{"formula": "Sn2Ge3SeTe4", "sg": "Imm2", "xc": "HSE12s", "computed smallest direct gap [eV]": 0.404}
{"formula": "BaAg2SiSe2Te2", "sg": "Fmm2, no. 42", "case": "(110) surface, 3.6 Å slab", "xc": "HSE06", "computed smallest direct gap [eV]": 2.587}
{"formula": "Hg3Zn2SeTe4", "sg": "Imm2", "case": "(010) surface, 6.6 Å film", "xc": "PBEsol", "computed smallest direct gap [eV]": 0.835}
{"formula": "YInGaN3", "sg": "P21, no. 4", "case": "(001) surface, 10.6 Å slab", "xc": "HSE06", "computed smallest direct gap [eV]": 2.221}
{"formula": "CaNiAsN", "sg": "P4/nmm, no. 129", "case": "(100) surface, 3.7 Å slab", "xc": "HSE06", "computed smallest direct gap [eV]": 0.580}
{"formula": "Na2PdSe2", "sg": "Cmc21, no. 36", "case": "(100) surface, 7.4 Å slab", "xc": "HSE06", "computed smallest direct gap [eV]": 1.033}
{"formula": "TlInF3", "sg": "I4/mmm", "case": "(100) surface, 8.6 Å film", "xc": "HSEsol", "computed smallest direct gap [eV]": 3.902}
{"formula": "Rb2NiS2", "sg": "Immm", "xc": "PBEsol", "computed smallest direct gap [eV]": 1.006}
{"formula": "BeCN2", "case": "(100) slab, film thickness ~9 Å, plane indexed on the ordered lattice", "xc": "LDA", "computed smallest direct gap [eV]": 4.063}
{"formula": "TlCuS", "sg": "P4/nmm, no. 129", "case": "nanosheet, 2-layer slab", "xc": "GW (G0W0@PBEsol)", "computed smallest direct gap [eV]": 1.184}
{"formula": "MgTe", "case": "(010) film, about 14 Å thick, with Se for the outermost Te", "xc": "HSE06", "computed smallest direct gap [eV]": 2.865}
{"formula": "MoCoSi", "sg": "F-43m, no. 216", "case": "(110) surface, 7.8 Å slab", "xc": "LDA", "remark": "doubtful: the gap is so narrow that the bands may be crossed or inverted", "computed smallest direct gap [eV]": 0.276}
{"formula": "ordered Mg0.5Hg0.5I", "sg": "R-3m, no. 166", "case": "(11-20) surface, 6.1 Å slab", "xc": "AM05", "computed smallest direct gap [eV]": 3.018}
{"formula": "YHOSe", "sg": "P21/m, no. 11", "case": "(010) surface, 17.8 Å slab", "xc": "HISS", "computed smallest direct gap [eV]": 3.727}
{"formula": "PtSnMoS6", "sg": "P312, no. 149", "case": "nanosheet, 2-layer slab", "xc": "HLE17", "computed smallest direct gap [eV]": 0.326}
{"formula": "CdHgSeTe", "sg": "R3m, no. 160", "case": "(11-20) surface, 6.7 Å slab", "xc": "HSEsol", "computed smallest direct gap [eV]": 1.604}
{"formula": "SrCuTaS4", "sg": "P21/m", "case": "(100) surface, 11.1 Å film", "xc": "PBEsol", "computed smallest direct gap [eV]": 0.155}
{"formula": "BaScAuS3", "sg": "P21/m, no. 11", "case": "(010) surface, 5.9 Å slab", "xc": "LDA", "computed smallest direct gap [eV]": 1.130}
{"formula": "MoSSe", "sg": "Pmma, no. 51", "xc": "r2SCAN+rVV10", "computed smallest direct gap [eV]": 1.449}
{"formula": "ordered In0.2Al0.8Sb", "sg": "I-4, no. 82", "case": "(100) surface, 9.8 Å slab", "xc": "HSE06", "computed smallest direct gap [eV]": 0.886}
{"formula": "Sr6S5Se", "sg": "C2/m, no. 12", "case": "(010) surface, 19.1 Å slab", "xc": "HSE06", "computed smallest direct gap [eV]": 3.034}
{"formula": "PbZnO2", "sg": "P4mm, no. 99", "case": "nanosheet, 2-layer slab", "xc": "r2SCAN", "remark": "doubtful: the gap is so narrow that the bands may be crossed or inverted", "computed smallest direct gap [eV]": 1.161}
{"formula": "Ba2OHI", "sg": "C2/m, no. 12", "case": "(100) surface, 12.2 Å slab", "xc": "HISS", "computed smallest direct gap [eV]": 4.414}
{"formula": "Al2BP3", "sg": "Imm2, no. 44", "case": "(100) surface, 7.2 Å slab", "xc": "HSE06", "computed smallest direct gap [eV]": 1.587}
{"formula": "In2GaP2As", "sg": "Cm", "xc": "r2SCAN+D3(BJ)-ATM", "computed smallest direct gap [eV]": 0.912}
{"formula": "MgPbS2", "sg": "R-3m, no. 166", "case": "(11-20) surface, 7.8 Å slab", "xc": "r2SCAN", "computed smallest direct gap [eV]": 2.515}
{"formula": "SrAuBi", "sg": "F-43m, no. 216", "case": "(110) surface, 10.0 Å slab", "xc": "HSE06", "remark": "doubtful", "computed smallest direct gap [eV]": 0.291}
{"formula": "Mo3S5Te", "sg": "Cm, no. 8", "case": "nanosheet, 2-layer slab", "xc": "HISS", "computed smallest direct gap [eV]": 1.353}
{"formula": "Cs2UO4", "sg": "I4/mmm", "case": "(100) surface, 10.9 Å film", "xc": "HSE06", "computed smallest direct gap [eV]": 3.093}
{"formula": "Pb5S4Se", "sg": "I4/m", "xc": "r2SCAN", "computed smallest direct gap [eV]": 0.691}
{"formula": "PbBrI", "sg": "Pnma, no. 62", "case": "(100) surface, 8.7 Å slab", "xc": "r2SCAN+rVV10", "computed smallest direct gap [eV]": 3.021}
{"formula": "Na2Cu2ZrS4", "sg": "C2/m, no. 12", "case": "(010) surface, 3.7 Å slab", "xc": "AM05", "computed smallest direct gap [eV]": 2.214}